* a 2-atom Ta cluster on monolayer 1T-PtSe2, lowest form found, including any reaction with the surface: r²SCAN+rVV10 (remark: this method missed its lab check; an atom lies within the surface; it reacts with the surface, and a lower structure may well be missing) per-atom dissociation energy of the supported cluster into isolated adatoms 0.53 eV, excess energy per atom relative to the bulk metal 0.34 eV, binding energy per atom relative to free atoms (positive = bound) 7.97 eV
* cluster of 5 Fe atoms on graphene, most stable structure located, not reacted with the substrate: rev-vdW-DF2 (remark: the same calculation in r2SCAN+rVV10 missed its lab check) per-atom dissociation energy of the supported cluster into isolated adatoms 1.78 eV, adatom detachment energy (one atom, final state an isolated adatom) 2.32 eV, excess energy per atom relative to the bulk metal 2.38 eV, binding energy per atom relative to free atoms (positive = bound) 2.65 eV, splitting energy into 3-atom + 2-atom adsorbed clusters 3.09 eV
* Cu 5-atom cluster on the bare (001) face of tetragonal W2N (β-Mo2N-type), most stable structure located, not reacted with the substrate: r²SCAN+rVV10 (remark: this method missed its lab check; a much lower form may have been missed; the program warned about an electronic state; the slab's magnetism may be an artefact; a cluster changed between flat and heaped in this method; the surface is metastable, as it has a lower form) per-atom dissociation energy of the supported cluster into isolated adatoms 0.11 eV, adatom detachment energy (one atom, final state an isolated adatom) 0.37 eV, excess energy per atom relative to the bulk metal 0.12 eV, binding energy per atom relative to free atoms (positive = bound) 4.01 eV, splitting energy into 3-atom + 2-atom adsorbed clusters 1.17 eV
* supported Pt_3 cluster on bare AlN(10-10), most stable structure located, not reacted with the substrate: rev-vdW-DF2 (remark: the same calculation in r2SCAN+rVV10 missed its lab check) per-atom dissociation energy of the supported cluster into isolated adatoms 0.47 eV, adatom detachment energy (one atom, final state an isolated adatom) 1.01 eV, excess energy per atom relative to the bulk metal 1.22 eV
* a 5-atom Ag cluster on Ag(111), lowest form found, unreacted with the surface: RPBE (remark: the same calculation in r2SCAN+rVV10 missed its lab check) per-atom dissociation energy of the supported cluster into isolated adatoms 0.16 eV, adatom detachment energy (one atom, final state an isolated adatom) 0.28 eV, excess energy per atom relative to the bulk metal 0.32 eV, binding energy per atom relative to free atoms (positive = bound) 1.70 eV, splitting energy into 3-atom + 2-atom adsorbed clusters 0.52 eV
* 2-atom Rh cluster on bare Si0.5Ge0.5(100), with buckled dimers (p(2×2)), lowest-energy isomer located, incl. any surface reaction: HSE06+D3(BJ)//r²SCAN+rVV10 (remark: the same calculation in r2SCAN+rVV10 missed its lab check; an atom lies within the surface; includes the cost of raising sunken adatoms to the surface; it reacts with the surface, and a lower structure may well be missing; the program warned about an electronic state) per-atom dissociation energy of the supported cluster into isolated adatoms 0.03 eV
* a 3-atom W cluster on Si(111), with one H on each top Si atom, lowest form found, including any reaction with the surface: rev-vdW-DF2 (remark: the same calculation in r2SCAN+rVV10 missed its lab check; it reacts with the surface, and a lower structure may well be missing) per-atom dissociation energy of the supported cluster into isolated adatoms 0.75 eV, excess energy per atom relative to the bulk metal 2.70 eV, binding energy per atom relative to free atoms (positive = bound) 6.03 eV
* supported Sn_4 cluster on bare TiN(111), Ti-terminated, most stable structure located, not reacted with the substrate: r²SCAN+rVV10 (remark: this method missed its lab check; the program warned about an electronic state; the slab's magnetism may be an artefact) per-atom dissociation energy of the supported cluster into isolated adatoms 0.18 eV, adatom detachment energy (one atom, final state an isolated adatom) 0.26 eV, binding energy per atom relative to free atoms (positive = bound) 4.71 eV, splitting energy into 2-atom + 2-atom adsorbed clusters 0.07 eV
* Al_6 on clean monoclinic HfO2(-111), most stable structure located, not reacted with the substrate: HSE06+D3(BJ)//r²SCAN+rVV10 (remark: the same calculation in r2SCAN+rVV10 missed its lab check; rests on an intact structure that is metastable against reacting with the surface) per-atom dissociation energy of the supported cluster into isolated adatoms 0.66 eV
* supported Co_6 cluster on a single layer of WSe2, most stable structure located, not reacted with the substrate: rev-vdW-DF2 (remark: the same calculation in r2SCAN+rVV10 missed its lab check; rests on an intact structure that is metastable against reacting with the surface) per-atom dissociation energy of the supported cluster into isolated adatoms 1.04 eV, adatom detachment energy (one atom, final state an isolated adatom) 2.02 eV, excess energy per atom relative to the bulk metal 2.05 eV, binding energy per atom relative to free atoms (positive = bound) 3.12 eV, splitting energy into 4-atom + 2-atom adsorbed clusters 2.17 eV, splitting energy into 3-atom + 3-atom adsorbed clusters 3.07 eV
* a 5-atom Ru cluster on α-cristobalite SiO2(101) with 4.9 NH2 per nm², lowest form found, unreacted with the surface: r²SCAN+rVV10 (remark: this method missed its lab check; may include a change of the surface itself; an atom lies within the surface; includes the cost of raising sunken adatoms to the surface; the surface is metastable, as it has a lower form) per-atom dissociation energy of the supported cluster into isolated adatoms 1.69 eV, adatom detachment energy (one atom, final state an isolated adatom) 2.84 eV
* cluster of 4 Co atoms on a 1L h-BN sheet, most stable structure located, not reacted with the substrate: rev-vdW-DF2 (remark: the same calculation in r2SCAN+rVV10 missed its lab check; a cluster changed between flat and heaped in this method) per-atom dissociation energy of the supported cluster into isolated adatoms 1.92 eV, adatom detachment energy (one atom, final state an isolated adatom) 3.00 eV, excess energy per atom relative to the bulk metal 2.68 eV, binding energy per atom relative to free atoms (positive = bound) 2.49 eV, splitting energy into 2-atom + 2-atom adsorbed clusters 2.69 eV
* Co_5 cluster on a 1T-HfS2 monolayer, most stable structure located, not reacted with the substrate: r²SCAN+rVV10 (remark: this method missed its lab check; rests on an intact structure that is metastable against reacting with the surface; the flat form isn't level) per-atom dissociation energy of the supported cluster into isolated adatoms -0.18 eV, adatom detachment energy (one atom, final state an isolated adatom) -0.58 eV, binding energy per atom relative to free atoms (positive = bound) 3.37 eV, splitting energy into 3-atom + 2-atom adsorbed clusters 0.02 eV
* supported Cu_2 cluster on bare ZrN(100), most stable structure located, not reacted with the substrate: r²SCAN+rVV10 (remark: this method missed its lab check) per-atom dissociation energy of the supported cluster into isolated adatoms 0.37 eV, adatom detachment energy (one atom, final state an isolated adatom) 0.74 eV, excess energy per atom relative to the bulk metal 1.29 eV, binding energy per atom relative to free atoms (positive = bound) 2.85 eV
* a 6-atom Ag cluster on Ru(0001), with a quarter layer of O in hcp hollows (2×2), lowest form found, unreacted with the surface: r²SCAN+rVV10 (remark: this method missed its lab check; a larger cell may hold a lower, longer shape; the slab's magnetism may be an artefact) per-atom dissociation energy of the supported cluster into isolated adatoms 0.20 eV, adatom detachment energy (one atom, final state an isolated adatom) 0.23 eV, excess energy per atom relative to the bulk metal 0.40 eV, binding energy per atom relative to free atoms (positive = bound) 2.77 eV, splitting energy into 4-atom + 2-atom adsorbed clusters 0.30 eV, splitting energy into 3-atom + 3-atom adsorbed clusters -0.04 eV
* Sn_4 cluster adsorbed on W(110), most stable structure located, not reacted with the substrate: PBEsol (remark: the same calculation in r2SCAN+rVV10 missed its lab check) per-atom dissociation energy of the supported cluster into isolated adatoms 0.17 eV, adatom detachment energy (one atom, final state an isolated adatom) 0.22 eV, splitting energy into 2-atom + 2-atom adsorbed clusters 0.15 eV
* Ta_3 on clean Ge(100)-p(2×2) with buckled dimers, lowest-energy isomer located, incl. any surface reaction: r²SCAN+rVV10 (remark: this method missed its lab check; may include a change of the surface itself; an atom lies within the surface; it reacts with the surface, and a lower structure may well be missing) per-atom dissociation energy of the supported cluster into isolated adatoms 0.51 eV, excess energy per atom relative to the bulk metal 1.01 eV, binding energy per atom relative to free atoms (positive = bound) 7.30 eV
* Bi_3 cluster adsorbed on Cu(111), most stable structure located, not reacted with the substrate: r²SCAN+rVV10 (remark: this method missed its lab check) per-atom dissociation energy of the supported cluster into isolated adatoms 0.26 eV, adatom detachment energy (one atom, final state an isolated adatom) 0.47 eV, binding energy per atom relative to free atoms (positive = bound) 3.24 eV
* clean Ta-terminated θ-TaN(0001) surface with an adsorbed Mo_3 cluster, most stable structure located, not reacted with the substrate: r²SCAN+rVV10 (remark: this method missed its lab check; the program warned about an electronic state; the slab's magnetism may be an artefact) per-atom dissociation energy of the supported cluster into isolated adatoms 0.33 eV, adatom detachment energy (one atom, final state an isolated adatom) 0.30 eV, excess energy per atom relative to the bulk metal 0.67 eV, binding energy per atom relative to free atoms (positive = bound) 5.31 eV
* Pt_5 cluster adsorbed on Mo(110), most stable structure located, not reacted with the substrate: RPBE (remark: the same calculation in r2SCAN+rVV10 missed its lab check) per-atom dissociation energy of the supported cluster into isolated adatoms 0.08 eV, adatom detachment energy (one atom, final state an isolated adatom) 0.19 eV, excess energy per atom relative to the bulk metal -0.94 eV, binding energy per atom relative to free atoms (positive = bound) 5.77 eV, splitting energy into 3-atom + 2-atom adsorbed clusters 0.36 eV
* a 5-atom Pt cluster on Ta(110), lowest form found, unreacted with the surface: RPBE (remark: the same calculation in r2SCAN+rVV10 missed its lab check) per-atom dissociation energy of the supported cluster into isolated adatoms -0.09 eV, adatom detachment energy (one atom, final state an isolated adatom) -0.07 eV, excess energy per atom relative to the bulk metal -1.61 eV, binding energy per atom relative to free atoms (positive = bound) 6.44 eV, splitting energy into 3-atom + 2-atom adsorbed clusters 0.06 eV
* a 6-atom In cluster on Al(111), lowest form found, unreacted with the surface: PBEsol (remark: the same calculation in r2SCAN+rVV10 missed its lab check; a larger cell may hold a lower, longer shape; a cluster changed between flat and heaped in this method) per-atom dissociation energy of the supported cluster into isolated adatoms 0.25 eV, adatom detachment energy (one atom, final state an isolated adatom) 0.34 eV, binding energy per atom relative to free atoms (positive = bound) 2.76 eV, splitting energy into 4-atom + 2-atom adsorbed clusters 0.45 eV, splitting energy into 3-atom + 3-atom adsorbed clusters 0.48 eV
* Ag_2 cluster on H-terminated 4H-SiC(0001) (one H per top-layer Si atom), most stable structure located, not reacted with the substrate: PBEsol (remark: the same calculation in r2SCAN+rVV10 missed its lab check) per-atom dissociation energy of the supported cluster into isolated adatoms 0.88 eV, adatom detachment energy (one atom, final state an isolated adatom) 1.76 eV, excess energy per atom relative to the bulk metal 1.81 eV, binding energy per atom relative to free atoms (positive = bound) 1.28 eV
* supported W_4 cluster on bare β-phase Si3N4(0001), most stable structure located, not reacted with the substrate: rev-vdW-DF2 (remark: the same calculation in r2SCAN+rVV10 missed its lab check; the surface is metastable, as it has a lower form) per-atom dissociation energy of the supported cluster into isolated adatoms 0.12 eV, adatom detachment energy (one atom, final state an isolated adatom) -0.23 eV, excess energy per atom relative to the bulk metal 1.55 eV, binding energy per atom relative to free atoms (positive = bound) 7.18 eV